DFT results

compound	symmetry	theory	intensity reflection coefficient at 450 nm [%]	intensity reflection coefficient at 550 nm [%]	intensity reflection coefficient at 633 nm [%]	intensity reflection coefficient at 650 nm [%]
RhAg₇	Fm-3m, no. 225	r2SCAN	72	77	76	76